Calculated properties

reduced-density amorphous InGaZnO4 (ρ = 5.53 g cm⁻³), Zn atom (with a share of the trapped electrons; neighbours O at 1.94, 1.99 and 1.99 Å; nearest metal Ga at 2.55 Å; 1.75 Å from the defect) at an O vacancy (charge 0; the missing O was bonded to 1 In, 1 Ga and 2 Zn; nearest metals Ga at 1.6 Å, Zn at 1.8 Å, In at 2.2 Å, Zn at 2.6 Å and Ga at 3.5 Å) / LAK on r2SCAN geometries (remark: such values missed their lab check; a learned potential made the glass) / quadrupole coupling C_Q of ⁶⁷Zn 7.9 MHz / field-gradient asymmetry η 0.77